Calculated properties

| Compound | System | Functional | Size of the largest atomic moment that opposes the main one (in its PAW sphere) [μB] | Size of the largest atomic moment (in its PAW sphere) [μB] |
|---|---|---|---|---|
| atomic bromine (one atom) on a freestanding monolayer h-BN nanosheet with a single B-site vacancy | as landed | RPBE-D3(0) on r²SCAN+rVV10 geometries | 0.53 | 0.53 |